First-principles data

r2SCAN ΔSCF on r2SCAN+rVV10 geometries gives an F atom (bonded to Hf of the surface) of reacted MoF6 (split into F4Mo (on Hf and O) and 2 × F (on Hf)) on HfO2(001) (monoclinic, clean surface) (0.95 nm⁻² coverage) (remark: not checked against measurements; the surface is metastable, as it has a lower form; other products may be lower) a ΔBE(F 1s) vs. F bonded to Mo in MoF6(g) of -3.42 eV, a F 1s CLS in the initial-state approximation, relative to F bonded to Mo in isolated MoF6 molecules of -2.58 eV and a F 1s BE shift due to final-state effects, referenced to F bound to Mo in MoF6 vapor of -0.84 eV.